Simulation summary

Within WC, Cd1 Se2 Sn4 Te3 (space group R3m) (remark: doubtful: the gap is so narrow that the bands may be inverted) is found to have a CBM effective mass of 0.17 m₀. Within AM05, Ge2 Ni4 Si2 Ti3 (space group Immm) (remark: doubtful: it includes the strain energy of another functional's geometry) is found to have a ΔE_f of -0.79 eV/atom. Within PBEsol, Ag1 Pt3 Zn2 (space group P4/mmm) is found to have a ΔE_f of -0.38 eV/atom. Within PBEsol, Y4Rh2Co2BC (space group I4/mmm) (-1% uniaxial strain along [001]) is found to have a length of lattice vector a of 6.940 Å, a c lattice constant of 7.123 Å, a crystal density of 6.798 g/cm³, an average nearest-neighbour interatomic distance of 2.283 Å, a shortest Co–X distance (X in the first shell) of 1.756 Å and a first-shell Co bond distance (max.) of 1.805 Å.